Computed values

compound & symmetry & theory & bulk modulus [GPa] \\
\hline
TiTa$_{6}$W$_{5}$ & Immm & r2SCAN & 238 \\
MgAlB$_{4}$ & P6/mmm & r2SCAN & 179 \\
Ta$_{2}$PdPt & Cmmm & r2SCAN & 245 \\
Ta$_{2}$TeSe$_{2}$ & P2$_{1}$/m & r2SCAN & 73 \\